First-principles data

crystal	space group	system	theory	remark	ionization potential (IP) [eV]
trigonal K2AgCoH6	P-3m1, #164	(11-20) facet, film 8.4 angstroms in thickness	optB88-vdW	-	3.54
orthorhombic Sc2SbBi	Pbcm, #57	(010) facet, film 3.6 angstroms in thickness	DFT-HSE06	-	5.27
monoclinic Cd3SSe2	Cc, #9	(010) facet, film 19.1 angstroms in thickness	HISS	-	6.61
trigonal Rb2LiCrBr6	P-3m1, #164	(10-10) facet, film 18.9 angstroms in thickness	r2SCAN+rVV10	-	5.95
tetragonal potassium manganese chloride (KMnCl3)	P4/mbm, #127	(100) facet, film 6.9 angstroms in thickness	DFT-HSE06	not the ground state	6.47
orthorhombic ZrTiAs2Te2	Imm2, #44	(100) facet, film 3.6 angstroms in thickness	TM	-	4.50
monoclinic aluminum telluride (Al2Te3)	Cc, #9	(010) facet, film 19.0 angstroms in thickness	DFT-r2SCAN	-	5.30
Cs2In2As2O	C2/m	(010) surface, 10.8 Å film	mTASK	-	3.56
rhombohedral In2Ga2STe3	R3m, #160	(11-20) facet, film 6.2 angstroms in thickness	AM05	-	4.56
orthorhombic GaAl2As3	Cmc21, #36	(010) facet, film 10.4 angstroms in thickness	DFT-HSE06	-	5.65
BaCuSbSe3	P21/m	(010) surface, 8.2 Å film	TASK	-	3.98
rhombohedral ZnPbF6	R-3, #148	(11-20) facet, film 13.1 angstroms in thickness	DFT-r2SCAN	-	9.54
ScSbSe3	-	two-dimensional crystal	DFT-PBEsol	-	5.33
LaSeO3F	P-1	(010) surface, 13.4 Å film	DFT-PBEsol	-	5.51
monoclinic Mg2Sn2GeO8	C2/m, #12	(100) facet, film 10.0 angstroms in thickness	DFT-HSE06	-	7.50
C3NH5Br	-	two-dimensional crystal	DFT-HSE06	-	7.53